DFT results

W(110) (clean surface), ordered monolayer of the phosphonic acid C7H9O3P (R-PO(OH)2 → RPO3H* + ½ H2, R = benzyl), coverage 4.04 molecules nm⁻², 2 per surface cell | optB88-vdW on rev-vdW-DF2 geometries (remark: not checked against measurements) | reaction energy per molecule (from the uncoated surface and the gas, negative if favourable): -3.34 eV
H-passivated diamond(111) surface, with every outermost C atom capped by one H, ordered monolayer of the alkyne C10H18 (C-H* + R-C≡CH → C-CH=CHR*, R = octyl), coverage 3.65 molecules nm⁻², 1 per surface cell | optB88-vdW on rev-vdW-DF2 geometries (remark: not checked against measurements) | reaction energy per molecule (from the uncoated surface and the gas, negative if favourable): -2.05 eV
bare Ag(111), ordered monolayer of the alkyne C20H38 (R-C≡CH → RCC* + ½ H2, R = octadecyl), 4.63 molecules per nm², 1 per cell | r2SCAN+rVV10 on rev-vdW-DF2 geometries (remark: not checked against measurements) | reaction energy per molecule (from the uncoated surface and the gas, negative if favourable): -1.73 eV | work function of the uncoated surface: 4.53 eV
bare rutile TiO2(110), ordered monolayer of the phosphonic acid C2H7O3P (R-PO(OH)2 → RPO3H* + H*, R = ethyl, H* on a surface anion), 2.61 molecules per nm², 1 per cell | rev-vdW-DF2 (remark: not checked against measurements; sensitive to the slab's thickness) | reaction energy per molecule (from the uncoated surface and the gas, negative if favourable): -2.66 eV | reaction energy per area (from the uncoated surface and the gas, negative if favourable): -7.0 eV/nm²
Ir(111) (clean surface), ordered monolayer of the thiol C11H24OS (R-SH → RS* + ½ H2, R = 11-hydroxyundecyl), coverage 5.24 molecules nm⁻², 1 per surface cell | rev-vdW-DF2 (remark: not checked against measurements; a thicker slab probably binds a little more strongly) | reaction energy per molecule (from the uncoated surface and the gas, negative if favourable): -2.48 eV | reaction energy per area (from the uncoated surface and the gas, negative if favourable): -13.0 eV/nm²
bare TiN(100), ordered monolayer of the alkyne C12H5F17 (R-C≡CH → RCC* + ½ H2, R = 1H,1H,2H,2H-perfluorodecyl), 2.8 molecules per nm², 1 per cell | BEEF-vdW on rev-vdW-DF2 geometries (remark: not checked against measurements) | reaction energy per molecule (from the uncoated surface and the gas, negative if favourable): -0.98 eV | work function of the uncoated surface: 3.15 eV
Cu(110) (clean surface), ordered monolayer of the phosphonic acid C18H39O3P (R-PO(OH)2 → RPO3H* + ½ H2, R = octadecyl), coverage 4.46 molecules nm⁻², 2 per surface cell | r2SCAN+rVV10 on rev-vdW-DF2 geometries (remark: not checked against measurements; a thicker slab binds a little more weakly) | reaction energy per molecule (from the uncoated surface and the gas, negative if favourable): -3.87 eV
bare Ru(0001), ordered monolayer of the phosphonic acid C6H2F5O3P (R-PO(OH)2 → RPO3H* + ½ H2, R = pentafluorophenyl), 3.17 molecules per nm², 2 per cell | rev-vdW-DF2 (remark: not checked against measurements) | reaction energy per molecule (from the uncoated surface and the gas, negative if favourable): -2.50 eV | reaction energy per area (from the uncoated surface and the gas, negative if favourable): -7.9 eV/nm² | work function of the uncoated surface: 5.37 eV
Al(111) (clean surface), ordered monolayer of the thiol C6H6S (R-SH → RS* + ½ H2, R = phenyl), coverage 4.15 molecules nm⁻², 2 per surface cell | optB88-vdW on rev-vdW-DF2 geometries (remark: not checked against measurements; a thicker slab binds a little more weakly) | reaction energy per molecule (from the uncoated surface and the gas, negative if favourable): -1.55 eV
bare α-Al2O3(1-102), ordered monolayer of the amine C8H19N (R-NH2 → RNH2*, R = octyl), 2.74 molecules per nm², 2 per cell | rev-vdW-DF2 (remark: not checked against measurements) | reaction energy per molecule (from the uncoated surface and the gas, negative if favourable): -2.28 eV | reaction energy per area (from the uncoated surface and the gas, negative if favourable): -6.3 eV/nm²
Pt(111) (clean surface), ordered monolayer of the carboxylic acid C12H24O2 (R-COOH → RCOO* + ½ H2, R = undecyl), coverage 4.28 molecules nm⁻², 2 per surface cell | rev-vdW-DF2 (remark: not checked against measurements) | reaction energy per molecule (from the uncoated surface and the gas, negative if favourable): -1.07 eV | reaction energy per area (from the uncoated surface and the gas, negative if favourable): -4.6 eV/nm² | work function of the uncoated surface: 5.99 eV
bare m-ZrO2(001) surface, ordered monolayer of the carboxylic acid C5H10O2 (R-COOH → RCOO* + H*, R = butyl, H* on a surface anion), coverage 3.73 molecules nm⁻², 1 per surface cell | rev-vdW-DF2 (remark: not checked against measurements; the surface may rebuild to a lower form; includes a rearrangement of the surface) | reaction energy per molecule (from the uncoated surface and the gas, negative if favourable): -2.47 eV | reaction energy per area (from the uncoated surface and the gas, negative if favourable): -9.2 eV/nm²